Q: What does r2SCAN+rVV10 give for the etch step (*Si)3SiCl + Cl(g) → (*Si)2SiCl2 + *Si• (Cl• breaking the Si-Si back bond) on Si(111) terminated with one Cl per outermost Si atom (surface area of 1.15 nm² per cell) (remark: its electronic state is in doubt; the etchant has already bound at the start; the saddle may be that of another motion)?
A: The Si-Cl separation at the saddle point (bond formed in the reaction) is 2.41 Å, the Si···Si separation in the transition state, a bond that is broken is 2.41 Å and the minimum possible magnitude of the TS imaginary frequency is 102 cm⁻¹.

Q: What does r2SCAN+rVV10 give for the etch step (*O)2SiF2 + HCl(g) → (*O)SiClF2 + *OH (HCl breaking the Si-O back bond) on amorphous SiO2 with 4.1 OH per nm² (at a site where one Si atom starts bonded to F at 1.58, F at 1.58, O at 1.59, O at 1.61 Å, 1.45 nm² cell) (remark: one patch of a glass that a learned potential made; one site of one small amorphous model; the reference surface relaxed to a lower form; the surface is metastable, as it has a lower form)?
A: The Si-Cl separation at the saddle point (bond formed in the reaction) is 2.57 Å, the O-H separation at the saddle point (bond formed in the reaction) is 1.05 Å, the r(Cl-H) at the TS, bond broken is 1.78 Å, the r(Si-O) at the TS, bond broken is 1.74 Å and the minimum possible magnitude of the TS imaginary frequency is 183 cm⁻¹.

Task: estimate the r2SCAN+rVV10 result for the reaction Cl* + SiHCl3 → H* + SiCl4 on Cl/Si0.5Ge0.5(100)-(2×1) (two Cl per dimer, one on each atom) (A = 1.22 nm² per cell) (remark: one random arrangement of the alloy).
Answer: dTS(Si–Cl) of the bond formed in the reaction 2.32 Å, dTS(H–Ge) of the bond formed in the reaction 1.75 Å, dTS(Si–H) of the bond cleaved in the reaction 1.66 Å, dTS(Cl–Ge) of the bond cleaved in the reaction 2.61 Å, TS imaginary frequency (lower bound) 165 cm⁻¹ and ZPE correction to the transition-state energy, relative to the separated reactants -0.03 eV